formula & symmetry & system & theory & remark & result \\
\hline
gas-phase reaction MoCl5(C4H8O) → MoCl4(C4H8O) + Cl & - & thf: tetrahydrofuran & ωB97M-V//ωB97X-D3(BJ) & not checked against measurements & ΔE_diss(0 K) 1.60 eV \\
amorphous In-Zn mixed oxide with a molar In-to-Zn ratio of 2:1 & - & In atom (bonded to 6 O; to 5 O without the defect; 2.60 Å from the defect) at interstitial H (charge -1; as a hydroxyl; nearest metals Zn at 2.5 Å, In at 2.6 Å, In at 2.6 Å, Zn at 2.7 Å and In at 2.9 Å) & LAK on r2SCAN geometries & such values missed their lab check, which had only other elements; a learned potential made the glass; it may ionize in a larger cell; metals trap two of the electrons, and in HSE06 such forms are almost never as stable as charge +1; includes a lasting rearrangement of the glass & QCC C_Q for In-115 -52 MHz \\
lone W adatom on the Mg-alloyed Al(111) surface, with Mg in 25% of top-layer sites & - & - & r2SCAN+rVV10 & not checked against measurements; the adatom is metastable, as it's lower once it enters or rearranges the surface; functionals disagree on its spin; the added element's arrangement is assumed & lowest hopping diffusion barrier 0.562 eV \\
a-InGaZnO4 (6.9 OH/nm²) & - & O atom (in C5H8InO3; bonded to C and In; one of 2 alike) of the adsorbed product of the step O-In(acac)2* + H2O → O-In(OH)(acac)* + Hacac (earlier: In(acac)3 binds at O-H and loses acac as Hacac), adsorbate coverage of 0.86 per nm² & PBEsol ΔSCF on r2SCAN+rVV10 geometries & not checked against measurements; one small patch, and a learned potential made the glass; the surface is metastable, as it has a lower form; the product may have lower forms & core-level O 1s binding-energy shift (relative to O bonded to C and In in gaseous In(acac)3) -0.61 eV \\
HfZrO4 & Pc & Rh on Hf's site, polar orthorhombic phase, Hf and Zr in alternate (001) planes, charge +1, spin 1, about C1 symmetry, nucleus: O with 1 Rh at 1.80 Å, 1 Hf at 2.48 Å and 1 Zr at 2.51 Å, 1.8 Å from the atom with the most spin & DFT-HSE06 & - & smallest-magnitude principal value of the ¹⁷O hyperfine tensor 25.4 MHz; ¹⁷O HFC principal value A_ii (second largest in magnitude) -26.4 MHz; largest-magnitude principal value of the ¹⁷O hyperfine tensor -73.2 MHz; core-polarization contribution to the ¹⁷O isotropic hyperfine coupling constant 43.4 MHz \\
amorphous Ga-Zn mixed oxide with a molar Ga-to-Zn ratio of 2:1 & - & O atom (bonded to 2 Ga and 1 Zn at 1.84 to 1.96 Å) (the lower in coupling of 2 such), quenched structure 8, no defects & DFT-r2SCAN & such values missed their lab check; a learned potential made the glass & C_Q(¹⁷O) 2.57 MHz; electric field gradient asymmetry parameter 0.54 \\
gas-phase protolysis PtH(CH3)(cod) + H2 → PtH2(cod) + CH4 & - & cod: 1,5-cyclooctadiene & ωB97M-V//ωB97X-D3(BJ) & this method missed its lab check on activation energies & TS enthalpy at 298 K relative to separated reactants (singlet pathway, step 1 of 2) 78.4 kJ mol⁻¹ \\
ZrB2 & P6/mmm & Sc on Zr's site & DFT-r2SCAN & not checked against measurements; may not be converged with the cell's size & defect formation energy of dissolved Sc, chemical potentials fixed by bulk Sc and bulk Zr 0.02 eV \\
alpha-Al2O3 & - & Si_Al-Ga_Al complex, charge 0, spin 1/2, about C3 symmetry, nucleus: O with 4 Al at 1.82 to 2.02 Å, 4.17 Å from the atom with the most spin, mean of 3 alike & PBEsol on HSE06 geometries & this charge is never the stable one & ¹⁷O isotropic hyperfine coupling constant -12.9 MHz; anisotropic ¹⁷O hyperfine coupling constant b (A∥ = a + 2b) -0.71 MHz; Voronoi spin population of the atom 0.006 electrons \\
GeTe & R3m & polar rhombohedral structure, in biaxial tension in (10-10), equal strains in the plane, free along its normal & DFT-r2SCAN & past the first instability in r2SCAN & ε_⊥ at biaxial strain ε_∥ = 6% -3.5 %; ε_⊥ at biaxial strain ε_∥ = 8% -4.8 %; ε_⊥ at biaxial strain ε_∥ = 10% -6.1 %; ε_⊥ at biaxial strain ε_∥ = 12% -7.5 %; ε_⊥ at biaxial strain ε_∥ = 14% -9.0 %; ε_⊥ at biaxial strain ε_∥ = 16% -10.4 % \\
SiO2(101) (α-cristobalite, 4.9 single silanols/nm²) & - & reaction O-Ga(NMe2)2* + NH3 → O-Ga(NH2)(NMe2)* + HNMe2 (co-reactant's ligand exchange; following O-H* + Ga(NMe2)3 → O-Ga(NMe2)2* + HNMe2; the grafted Ga is bonded to one O and one OH of the surface), 1.63 nm² supercell & rev-vdW-DF2//r2SCAN+rVV10 & r2SCAN+rVV10 missed its lab check on barriers; a barrierless path may exist; a higher saddle may lie on the way; the saddle covers only a later part of the step & E_a (from the adsorbed state) 0.08 eV; energy of the activated complex with the isolated reactants taken as zero -0.69 eV \\
W(Mo) Σ3 (112)/[1-10] symmetric tilt grain boundary, bcc W host with Mo at the boundary & - & solute at the most compressed W site of the GB, 1 atom per 0.74 nm² & DFT-r2SCAN & this method missed its lab check & impurity segregation energy with respect to the substitutional position in bulk W (negative = attractive) -0.02 eV \\